Computed values

r2SCAN+rVV10 predicts that an unsupported 8-cation-layer (101) slab cleaved from ferroelectric o-Hf0.5Zr0.5O2 (Pca21) (polarization along c, Hf and Zr on alternating planes, (1×2) surface cell of 74 Å² with 1 extra F⁻ on the positive side and 1 F on O sites on the negative side) (remark: not checked against measurements; includes the effect of the field from its faces' net charge) has an excess stress per surface in the direction of the 5.04 Å cell edge (positive values tensile) of -2.48 N/m, an excess stress per surface transverse to the 5.04 Å cell edge (positive values tensile) of 2.45 N/m and a per-face excess shear stress magnitude along the 5.04 Å cell vector of 0.02 N/m.